Compound  Symmetry  Theory  Volume in a learned potential, at its own relaxed structure [Å³ per atom]  Formation energy in a learned potential, at its own relaxed structures [eV per atom]  Energy above rivals in a learned potential, at its own relaxed structures [meV per atom]
UGd2O4N  #160  the learned potential PET-OMATPES, at its own relaxed structure and not DFT's  13.67  -3.289  42
Li2Ga2Sn5  C2221  the learned potential PET-MAD, at its own relaxed structure and not DFT's  27.45  -0.113  86
NdPbSb2  Pmmn  the learned potential PET-OMat, at its own relaxed structure and not DFT's  31.67  -0.568  32
Ca3La3Cr2N7  R3  the learned potential PET-OMATPES, at its own relaxed structure and not DFT's  15.35  -1.245  10